## Hf<sub>2</sub>ZrS<sub>3</sub>Se<sub>3</sub> [P3m1]
r²SCAN+D3(BJ) results
enthalpy of formation: -1.73 eV atom⁻¹

## InGa<sub>4</sub>As<sub>2</sub>Sb<sub>3</sub> [R3m]
GGA-PBEsol results
enthalpy of formation: -0.16 eV atom⁻¹

## Mn<sub>2</sub>OSe [R-3m]
GGA-PBEsol results
enthalpy of formation: -0.62 eV atom⁻¹

## TaVN2 [P-6]
PET-OMAD-S (machine-learned potential) results
enthalpy of formation: -1.26 eV atom⁻¹